{"compound": "a Si vacancy near the interface of SiO2 on 4H-SiC(1-100)", "system": "3.7 Å into the 4H-SiC from interface 1, at a site bonded to 4 C", "method": "r2SCAN", "remark": "one site in one model; one charge is only metastable; the same calculation in HSE06 missed its lab check", "E(-3/-4) − EV in terms of the 4H-SiC valence band edge [eV]": 2.94}
{"compound": "carbon interstitial (C_i) in the vicinity of the Al2O3–4H-SiC(0001) interface", "system": "1.0 Å into the amorphous Al2O3 from interface 1, the Si face, (0001), of 4H-SiC against Al2O3, bonded to 1 O + 1 Si at charge +2, bonded to 1 Al + 1 H + 1 O + 1 Si at charge -2", "method": "r2SCAN", "remark": "one site in one model; includes a wider rearrangement of the stack; the same calculation in HSE06 missed its lab check", "E(+2/+1) − EV in terms of the 4H-SiC valence band edge [eV]": 0.63, "E(+1/0) − EV in terms of the 4H-SiC valence band edge [eV]": 1.26}